Simulation summary

Calculations on Co3Zn [P4/mmm] with LDA yield a magnetic moment of 1.05 μB/atom.

Calculations on CsAcSeTe [R3m, rhombohedral] with HSE03 yield a calculated smallest direct gap of 2.843 eV.

With SG4, we obtain for Sn₂Ge₇Si₃ [P3m1, trigonal] a volume of 23.6 Å³/atom.

Calculations on SnGe2S6 [C2/c] with PBEsol yield a lowest optical phonon at the zone centre (negative if imaginary) of 45.11 cm⁻¹, a mean electronic relative permittivity of 6.599 and a long-wavelength refractive index (mean over directions) of 2.569.

Calculations on Mg₂Sc₂MoWO₈ [C2/m, monoclinic] (P = 5 GPa) with r2SCAN (remark: not the ground state; without LO-TO splitting) yield a highest zone-center phonon of 684 cm-1.

Calculations on Ga3PAsSb [P3m1] with PBEsol (remark: without LO-TO splitting) yield a highest zone-center phonon of 352 cm-1.

With r2SCAN, we obtain for LaAuSn [P6₃/mmc, hexagonal] a density of states within about 0.2 eV of the Fermi level of 0.442 states/eV per atom, a Drude plasma energy (mean over directions) of 1.668 eV, a Drude plasma energy (in the basal plane) of 1.955 eV, a Drude plasma energy (along c) of 0.835 eV, a resistivity times mean free path, ρλ (mean over directions) of 88.25 10⁻¹⁶ Ω m² and a resistivity times mean free path, ρλ (in the basal plane) of 66.24 10⁻¹⁶ Ω m².

With HSE06, we obtain for ordered In₂S₀.₅Se₀.₅ [C2/m, monoclinic] a volume of 26.9 Å³/atom.

Calculations on Hf₄Al [I4/m, tetragonal] with PBEsol yield an elastic constant C33 of 150.2 GPa, an elastic constant C44 of 72.58 GPa, a Drude plasma energy (mean over directions) of 3.629 eV, a Drude plasma energy (in the basal plane) of 3.554 eV, a Drude plasma energy (along c) of 3.776 eV and a resistivity times mean free path, ρλ (mean over directions) of 11.71 10⁻¹⁶ Ω m².

With PBEsol, we obtain for Sc2InAl3N6 [P-3m1] a bulk modulus of 227 GPa.

With PBEsol, we obtain for TiWCu [P4/nmm] (+1.2% biaxial strain in the (110) plane) a density of states within about 0.2 eV of the Fermi level of 0.530 states/eV per atom, a Drude plasma energy (mean over directions) of 4.444 eV, a resistivity times mean free path, ρλ (mean over directions) of 11.52 10⁻¹⁶ Ω m², an energy relative to the unstrained cell of 4.323 meV/atom and a mean in-plane stress, positive in tension of 3.950 GPa.

With mBEEF, we obtain for VNbCN [I41md] a density of states within about 0.2 eV of the Fermi level of 0.641 states/eV per atom.

With HSE06, we obtain for In5GaS8 [I-4] (at 8 GPa) a volume of 19.2 Å³/atom.

With r2SCAN, we obtain for Mg₄RhCu [I422, tetragonal] a lowest optical phonon at the zone centre (negative if imaginary) of 99.04 cm⁻¹.

Calculations on PbAu₂ZnGa [P3m1, trigonal] with PET-MAD-S 1.6 (machine-learned potential) (remark: doubtful: it relaxed to a cell whose proportions differ from the given one's by over 8%; without LO-TO splitting) yield a highest zone-center phonon of 162 cm-1.

Calculations on BaSrAuSb [F-43m, cubic] with LDA yield a volume of 30.3 Å³/atom.

Calculations on MgScNO [P4/mmm] with r2SCAN yield a volume of 10.6 Å³/atom.

Calculations on Fe₃CuNi₂Ge₂ [Fmmm, orthorhombic] with PBEsol yield a bulk modulus of 197 GPa.

With HSE06, we obtain for LuTaO₄ (lutetium tantalate) [Cmc2₁, orthorhombic] (remark: without LO-TO splitting) a highest zone-center phonon of 938 cm-1.

Calculations on AuCuSi [F-43m, cubic] with r2SCAN yield an electron-phonon coupling constant λ of 0.478 and an electrons' mean free path at 300 K of 10.19 nm.

With B1WC, we obtain for spinel zinc gallate (-1.5% uniaxial strain parallel to [110]) a calculated band gap of 4.07 eV.

With rVV10, we obtain for InGa₃Te₄I₄ [P1, triclinic] a volume of 36.7 Å³/atom.

Calculations on YFeSi₂ [C2/m, monoclinic] with PBEsol yield a volume of 15.9 Å³/atom.

Calculations on CaNaSCl [R3m, rhombohedral] with r²SCAN+rVV10 yield an electron effective mass of 0.40 m_e.

With vdW-DF3-opt1, we obtain for MgScCu [P-62m] a formation energy of -0.18 eV/atom.

With r²SCAN+SOC, we obtain for SrAl₂C₂ [P-3m1, trigonal] a formation energy of -0.27 eV/atom.

With r2SCAN, we obtain for HgHfI₆ [R-3, rhombohedral] (remark: without LO-TO splitting) a highest zone-center phonon of 145 cm-1.

Calculations on Cd4SeSPo2 [I-4] with HSE06 yield a calculated band gap of 0.67 eV.

Calculations on CoAl4 [R-3m] with HSE06 (remark: doubtful: the run may have ended in a false, metastable or unconverged electronic or spin state) yield a volume of 14.8 Å³/atom.

Calculations on CsKSe [F-43m, cubic] with PBEsol yield a bulk modulus of 15 GPa.

With HSE06, we obtain for AgGaSTe [I2₁2₁2₁, orthorhombic] a calculated smallest direct gap of 1.571 eV.

Calculations on HfMnFeP₂ [F222, orthorhombic] with AM05 yield a volume of 12.5 Å³/atom.